Simulation summary

formula  symmetry  system  method  density of states N(E) averaged over approximately E$_{F}$ ± 0.4 eV [states/eV per atom]
Co2 Pd1 S4  Fd$\bar{3}$m, no. 227  -  r²SCAN  0.500
Al5 Mg1  P2/m, no. 10  -  r²SCAN  0.360
Br1 Cs4 P1  R$\bar{3}$m, no. 166  neutral V$_{\mathrm{Cs}}$ center (next to 1 Br, 6 Cs and 3 P), 24-atom cell  PBE  0.363
Al9 Nb3 Ti4  P4/mmm, no. 123  substitutional vanadium on the Ti site (site 2 of 3), 1 in 8  optB88-vdW  0.630